Simulation summary

IrNiCu [I4mm]; HSE06; compression modulus 216 GPa